DFT results

Task: estimate the r²SCAN result for (0001) cleavage of Os in #194 (split where the atomic layer spacing is 2.16 Å).
Answer: broken-bond density 46.2 per nm² and elastic stiffness C′_33 (x′_3 along the plane normal) 882 GPa